| compound | case | method | remark | net magnetic moment (spin only) in charge state -1 [Bohr magnetons] | distance from the H atom to its nearest bonded neighbor, O, in the -1 charge state [Å] | Q(H) from IAO analysis, charge state -1 [e] |
|---|---|---|---|---|---|---|
| interstitial H near the interface of SiO2 on the polar faces of 4H-SiC | 3.1 Å into the amorphous SiO2 from interface 2, the C face, (000-1), of 4H-SiC against SiO2, bonded to 1 O at charge +1, bonded to 1 O at charge -1 | HSE06 | one site in one model; its rebonding leaves an atom further out short of a bond; the H stays a proton, with its electrons on the stack's own atoms | 0.00 | 0.960 | 0.40 |